Calculated properties

rev-vdW-DF2 gives the reaction Ni(EtCp)2(g) + SiH4(g) → NiSi(s) + EtCpH(g) + cyclo[C(CHCH3)CHCHCHCH](g) + 2 H2(g) (EtCpH: 1-ethylcyclopentadiene) (remark: this method missed its lab check, putting depositions too far uphill) an electronic reaction energy of -0.95 eV, a reaction free energy with each gas at 1 bar (200 °C) of -2.30 eV, a reaction free energy with each gas at 1 bar (300 °C) of -2.55 eV and a reaction free energy with each gas at 1 bar (400 °C) of -2.81 eV.
optB88-vdW//rev-vdW-DF2 predicts that the reaction Ni(iPr-amd)2(g) + AlH(CH3)2(g) → NiAl(s) + HiPr-amd(g) + CH3CHCH2(g) + CH3CCH(g) + CH3CN(g) + HCN(g) + 5/2 H2(g) + CH4(g) (HiPr-amd: N,N'-diisopropylacetamidine, iPr-amd: N,N'-diisopropylacetamidinate) (remark: this method missed its lab check, putting depositions too far uphill) has an electronic reaction energy of 3.00 eV, a reaction free energy with each gas at 1 bar (200 °C) of -2.29 eV, a reaction free energy with each gas at 1 bar (300 °C) of -3.24 eV and a reaction free energy with each gas at 1 bar (400 °C) of -4.18 eV.
rev-vdW-DF2 gives the reaction Co(acac)3(g) + 2 SiH4(g) → CoSi2(s) + 9/2 C2H2(g) + 6 CO(g) + 10 H2(g) (acac: acetylacetonate) (remark: this method missed its lab check, putting depositions too far uphill) an electronic reaction energy of 19.02 eV, a reaction free energy with each gas at 1 bar (200 °C) of 4.79 eV, a reaction free energy with each gas at 1 bar (300 °C) of 2.29 eV and a reaction free energy with each gas at 1 bar (400 °C) of -0.22 eV.
rev-vdW-DF2 predicts that the reaction NiCp(NO)(g) + 22/5 O2(g) → Ni(s) + 4 CO2(g) + CO(g) + 17/10 H2(g) + 1/2 N2(g) + 4/5 H2O(g) (remark: this method missed its lab check, putting depositions too far uphill) has an electronic reaction energy of -19.00 eV, a reaction free energy with each gas at 1 bar (200 °C) of -20.80 eV, a reaction free energy with each gas at 1 bar (300 °C) of -21.12 eV and a reaction free energy with each gas at 1 bar (400 °C) of -21.46 eV.
r²SCAN+rVV10//rev-vdW-DF2 gives the reaction Co(tmeda)Cl2(g) + 2/3 BH3(g) → Co(s) + CH3N(CH3)CHCHN(CH3)CH3(g) + 2/3 BCl3(g) + 2 H2(g) (tmeda: tetramethylethylenediamine) (remark: this method missed its lab check, putting depositions too far uphill) an electronic reaction energy of 1.08 eV, a reaction free energy with each gas at 1 bar (200 °C) of -0.51 eV, a reaction free energy with each gas at 1 bar (300 °C) of -0.76 eV and a reaction free energy with each gas at 1 bar (400 °C) of -1.02 eV.
rev-vdW-DF2 predicts that the reaction MoCl5(g) + 11/2 SiHCl3(g) + H2(g) → MoSi2(s) + 7/2 SiCl4(g) + 15/2 HCl(g) (remark: this method missed its lab check, putting depositions too far uphill) has an electronic reaction energy of 1.11 eV, a reaction free energy with each gas at 1 bar (200 °C) of -0.73 eV, a reaction free energy with each gas at 1 bar (300 °C) of -1.10 eV and a reaction free energy with each gas at 1 bar (400 °C) of -1.46 eV.
optB88-vdW//rev-vdW-DF2 gives the reaction Ru(hfac)2(CO)2(g) + CH3CH(CH3)OH(g) → Ru(s) + 2 Hhfac(g) + CH3C(CH3)O(g) + 2 CO(g) (Hhfac: hexafluoroacetylacetone (enol), hfac: hexafluoroacetylacetonate) (remark: this method missed its lab check, putting depositions too far uphill) an electronic reaction energy of 2.86 eV, a reaction free energy with each gas at 1 bar (200 °C) of 0.05 eV, a reaction free energy with each gas at 1 bar (300 °C) of -0.48 eV and a reaction free energy with each gas at 1 bar (400 °C) of -1.00 eV.
RPBE//rev-vdW-DF2 predicts that the reaction Cu(acac)2(g) → Cu(s) + 3/2 Hacac(g) + 1/2 CH2CO(g) + 1/2 C2H2(g) + 1/2 CO(g) (Hacac: acetylacetone (enol), acac: acetylacetonate) (remark: this method missed its lab check, putting depositions too far uphill) has an electronic reaction energy of 1.36 eV, a reaction free energy with each gas at 1 bar (200 °C) of -0.38 eV, a reaction free energy with each gas at 1 bar (300 °C) of -0.71 eV and a reaction free energy with each gas at 1 bar (400 °C) of -1.03 eV.
rev-vdW-DF2 predicts that the reaction 4/15 Ti5Si3(s) + TiF4(g) → 1/5 Ti5Si4(s) + 4/3 TiF3(s) (remark: this method missed its lab check, putting depositions too far uphill) has an electronic reaction energy of -1.54 eV, a reaction free energy with each gas at 1 bar (200 °C) of -0.58 eV, a reaction free energy with each gas at 1 bar (300 °C) of -0.39 eV and a reaction free energy with each gas at 1 bar (400 °C) of -0.20 eV.
rev-vdW-DF2 predicts that the reaction TiCpCl3(g) → 1/4 TiC(s) + 7/2 C(s) + 3/4 TiCl4(g) + 5/4 CH4(g) (remark: this method missed its lab check, putting depositions too far uphill) has an electronic reaction energy of -1.52 eV, a reaction free energy with each gas at 1 bar (200 °C) of -2.09 eV, a reaction free energy with each gas at 1 bar (300 °C) of -2.19 eV and a reaction free energy with each gas at 1 bar (400 °C) of -2.29 eV.
RPBE//rev-vdW-DF2 predicts that the reaction HfSi(s) + SiH4(g) → HfSi2(s) + 2 H2(g) (remark: not checked against measurements) has an electronic reaction energy of -0.02 eV, a reaction free energy with each gas at 1 bar (200 °C) of -0.55 eV, a reaction free energy with each gas at 1 bar (300 °C) of -0.64 eV and a reaction free energy with each gas at 1 bar (400 °C) of -0.74 eV.
r²SCAN+rVV10//rev-vdW-DF2 gives the reaction NiCp2(g) → Ni(s) + 15/2 C(s) + 5/2 CH4(g) (remark: this method missed its lab check, putting depositions too far uphill) an electronic reaction energy of -5.37 eV, a reaction free energy with each gas at 1 bar (200 °C) of -6.02 eV, a reaction free energy with each gas at 1 bar (300 °C) of -6.15 eV and a reaction free energy with each gas at 1 bar (400 °C) of -6.26 eV.
r²SCAN+rVV10//rev-vdW-DF2 gives Ti(C6H6)2(g) + 2 SiH3CH3(g) → TiSi2(s) + C6H6(g) + 4 C2H2(g) + 5 H2(g) (remark: this method missed its lab check, putting depositions too far uphill) an electronic reaction energy of 10.04 eV, a reaction free energy with each gas at 1 bar (200 °C) of 4.75 eV, a reaction free energy with each gas at 1 bar (300 °C) of 3.81 eV and a reaction free energy with each gas at 1 bar (400 °C) of 2.86 eV.
optB88-vdW//rev-vdW-DF2 gives the reaction Ti(CH3)2Cp2(g) + 16 H2(g) → Ti(s) + 12 CH4(g) (remark: this method missed its lab check, putting depositions too far uphill) an electronic reaction energy of -11.28 eV, a reaction free energy with each gas at 1 bar (200 °C) of -6.69 eV, a reaction free energy with each gas at 1 bar (300 °C) of -6.23 eV and a reaction free energy with each gas at 1 bar (400 °C) of -5.71 eV.
rev-vdW-DF2 predicts that the reaction 2 Ni(iPr-dad)2(g) + 3 Al(CH3)3(g) → Ni2Al3(s) + 11 CH3CCH(g) + 8 HCN(g) + 39/2 H2(g) (iPr-dad: 1,4-diisopropyl-1,4-diazabutadiene) (remark: this method missed its lab check, putting depositions too far uphill) has an electronic reaction energy of 38.21 eV, a reaction free energy with each gas at 1 bar (200 °C) of 10.03 eV, a reaction free energy with each gas at 1 bar (300 °C) of 5.25 eV and a reaction free energy with each gas at 1 bar (400 °C) of 0.44 eV.
rev-vdW-DF2 predicts that the reaction Cu(hfac)(cod)(g) + 3 Al(CH3)3(g) → CuAl2(s) + Al(hfac)(CH3)2(g) + cod(g) + 7/3 CH3CCH(g) + 35/6 H2(g) (cod: 1,5-cyclooctadiene, hfac: hexafluoroacetylacetonate) (remark: this method missed its lab check, putting depositions too far uphill) has an electronic reaction energy of 4.15 eV, a reaction free energy with each gas at 1 bar (200 °C) of 0.05 eV, a reaction free energy with each gas at 1 bar (300 °C) of -0.61 eV and a reaction free energy with each gas at 1 bar (400 °C) of -1.27 eV.
RPBE//rev-vdW-DF2 gives the reaction Ti(CH3)2Cp2(g) + SiHCl3(g) + 5 H2(g) → TiSi(s) + 6 C2H4(g) + 3 HCl(g) (remark: this method missed its lab check, putting depositions too far uphill) an electronic reaction energy of 1.88 eV, a reaction free energy with each gas at 1 bar (200 °C) of 0.21 eV, a reaction free energy with each gas at 1 bar (300 °C) of -0.23 eV and a reaction free energy with each gas at 1 bar (400 °C) of -0.64 eV.
RPBE//rev-vdW-DF2 gives the reaction 2 MoOCl4(g) + 9/4 (CH3)3CNH2(g) → Mo2N(s) + CH3C(CH2)CH3(g) + 5/4 CH3C(CH2)NH2(g) + 3/4 CO2(g) + 1/2 CO(g) + 8 HCl(g) (remark: this method missed its lab check, putting depositions too far uphill) an electronic reaction energy of 5.35 eV, a reaction free energy with each gas at 1 bar (200 °C) of -0.49 eV, a reaction free energy with each gas at 1 bar (300 °C) of -1.51 eV and a reaction free energy with each gas at 1 bar (400 °C) of -2.53 eV.
optB88-vdW//rev-vdW-DF2 predicts that the reaction 5 Sc(MeCp)3(g) + 9/2 SiCl4(g) → Sc5Si3(s) + 15 cyclo[C(CH2)CHCHCHCH](g) + 3/2 SiCl2(g) + 15 HCl(g) (remark: this method missed its lab check, putting depositions too far uphill) has an electronic reaction energy of 44.11 eV, a reaction free energy with each gas at 1 bar (200 °C) of 25.47 eV, a reaction free energy with each gas at 1 bar (300 °C) of 22.12 eV and a reaction free energy with each gas at 1 bar (400 °C) of 18.78 eV.
optB88-vdW//rev-vdW-DF2 gives W(s) formation from W(C6H6)2(g) and 6 HCHO(g) with 6 C2H2(g), 6 CO(g) and 6 H2(g) as by-products (remark: this method missed its lab check, putting depositions too far uphill) an electronic reaction energy of 13.63 eV, a reaction free energy with each gas at 1 bar (200 °C) of 4.26 eV, a reaction free energy with each gas at 1 bar (300 °C) of 2.63 eV and a reaction free energy with each gas at 1 bar (400 °C) of 0.98 eV.
optB88-vdW//rev-vdW-DF2 gives the reaction Rh(CH2CHCH2)3(g) + Al(CH3)3(g) → RhAl(s) + 5/2 CH3CHCH2(g) + 9/4 C2H4(g) (remark: this method missed its lab check, putting depositions too far uphill) an electronic reaction energy of -2.12 eV, a reaction free energy with each gas at 1 bar (200 °C) of -4.08 eV, a reaction free energy with each gas at 1 bar (300 °C) of -4.48 eV and a reaction free energy with each gas at 1 bar (400 °C) of -4.86 eV.
RPBE//rev-vdW-DF2 predicts that the reaction 2 Cu(s) + Cu(P(CH3)3)Cp(g) → Cu3P(s) + 9/2 C(s) + 7/2 CH4(g) (remark: this method missed its lab check, putting depositions too far uphill) has an electronic reaction energy of -2.76 eV, a reaction free energy with each gas at 1 bar (200 °C) of -4.25 eV, a reaction free energy with each gas at 1 bar (300 °C) of -4.53 eV and a reaction free energy with each gas at 1 bar (400 °C) of -4.79 eV.
rev-vdW-DF2 predicts that the reaction 5 Mo(C6H6)2(g) + 3 SiH3CH3(g) → Mo5Si3(s) + 21/2 C6H6(g) + 15/2 H2(g) (remark: this method missed its lab check, putting depositions too far uphill) has an electronic reaction energy of -8.57 eV, a reaction free energy with each gas at 1 bar (200 °C) of -15.33 eV, a reaction free energy with each gas at 1 bar (300 °C) of -16.61 eV and a reaction free energy with each gas at 1 bar (400 °C) of -17.89 eV.
RPBE//rev-vdW-DF2 gives the reaction of gaseous ZrCl4 with 4/3 Si3H8(g) to give solid ZrSi2, 2 SiCl2(g) and 16/3 H2(g) (remark: this method missed its lab check, putting depositions too far uphill) an electronic reaction energy of 3.17 eV, a reaction free energy with each gas at 1 bar (200 °C) of 0.28 eV, a reaction free energy with each gas at 1 bar (300 °C) of -0.25 eV and a reaction free energy with each gas at 1 bar (400 °C) of -0.79 eV.